Calculated properties

Crystal; System; Functional; Remark; Length of the shortest adsorbate-to-surface C-Ru bond [Å]
COS on the Ru(0001) surface covered by one monolayer of H occupying fcc threefold hollows; adsorbed as the whole molecule, 0.99 per square nanometre; vdW-DF2; "partly dissociated, with a bond stretched by over 18%; at best metastable, as a reacted form is lower in r2SCAN+rVV10"; 2.09